{"compound": "elementary step CH3OH* → CH3* + OH* over Mo(110) in the presence of 2.9 preadsorbed (CH3)3CN species per nm²", "system": "slab area 1.75 × 10⁻¹⁴ cm² per cell", "method": "RPBE//rev-vdW-DF2", "remark": "a structure isn't fully relaxed; a lower path, on which other bonds change too, may exist", "ETS − E(separately adsorbed products) [eV]": 2.94, "apparent activation barrier, referenced to the gas-phase reactant [eV]": 1.68}